Simulation summary

| Formula | Symmetry | Case | Theory | Result | experiment |
|---|---|---|---|---|---|
| Sc2Co2Sn | P4/mbm | - | r²SCAN | D_calc 6.29 g cm⁻³; decomposition energy (negative if stable) 90 meV per atom; atomization energy per atom 4.52 eV/atom; N(EF) 0.53 per eV per atom | - |
| Cs3Y6Sb2AsTe6 | P-31m | (2-1-12) surface | r2SCAN+rVV10 | E_surf 0.45 J m⁻² | - |
| CaNd2Os3Si9 | Cmmm | - | r²SCAN | formation enthalpy -0.47 eV/atom | - |
| Ti2RuBe | P4/mmm | - | r²SCAN | D_calc 6.28 g cm⁻³; decomposition energy (negative if stable) 53 meV per atom; atomization energy per atom 5.35 eV/atom; N(EF) 0.33 per eV per atom | - |
| Mn2InN | P6_3/mmc | - | GGA-PBEsol | V/N 11.9 A^3/atom | - |
| NdBN2(0001) | R-3c | - | r²SCAN | E_surf 1.43 J m⁻² | - |
| CaSnTe2 | R-3m | - | r2SCAN+rVV10 | D_calc 5.31 g cm⁻³; atomization energy per atom 3.72 eV/atom | - |
| TlTaF6 | R-3 | - | HSE | calculated minimum direct band gap 6.31 eV | - |
| Mg7MnGa8Al8O32 | C2 | - | r²SCAN | K0 205 GPa | - |
| LaSI | Pbca | - | r²SCAN | formation enthalpy -2.21 eV/atom | - |
| AlTi2Se4 | P2_1/m | double counting: fixed, kelvin: 600 | r2SCAN+DMFT at 600 K with a fixed double counting | share of the density of states projected onto magnetic ions at the poorer gap edge in dynamical mean-field theory (0 if there is no gap or a wide band sets it) 0.00 % | - |
| Pt4Cu3Ga | I4/mmm | - | r²SCAN | K0 215 GPa | - |
| LiInS2 | Pna2_1 | - | r2SCAN+rVV10 | net spin moment 0.00 μB/atom | - |
| Mg2TlSn2As5 | P-4 | - | r2SCAN+rVV10 | V/N 27.9 A^3/atom | - |
| Mg27Te23S4 | F-43m | - | r2SCAN+rVV10 | net spin moment 0.00 μB/atom | - |
| AgInGeS4 | I-4 | - | r²SCAN | D_calc 4.27 g cm⁻³; decomposition energy (negative if stable) -2 meV per atom; atomization energy per atom 3.50 eV/atom | - |
| Ga2O3 | P6_1 | - | r²SCAN | K0 69 GPa | Ga2O3 (β, C2/m): bulk modulus = 185 GPa (Voigt average from measured single-crystal stiffnesses) |
| NaLiSc2Hf4S12 | C2/m | - | r2SCANh | calculated minimum direct band gap 2.80 eV; calculated band gap with SOC 2.23 eV; D_calc 4.44 g cm⁻³; decomposition energy (negative if stable) 1 meV per atom | - |
| Gd4CuHf2O12 | P-1 | - | r²SCAN | formation enthalpy -3.20 eV/atom | - |
| Bi3Mo4As3Te8 | P3 | - | r2SCAN+rVV10 | calculated band gap 0.46 eV | - |
| GdCu31O48 | R3 | - | r2SCAN+U | G 89 GPa; Young's modulus 232 GPa | - |
| La3Ni3Sb4 | I-43d | - | r²SCAN | V/N 23.3 A^3/atom | - |
| HfNb3Ge4Sb3Te | P4mm | - | r²SCAN | G 76 GPa; Young's modulus 188 GPa | - |
| Si7C7H4 | Amm2 | - | r2SCAN+rVV10 | net spin moment 0.00 μB/atom | - |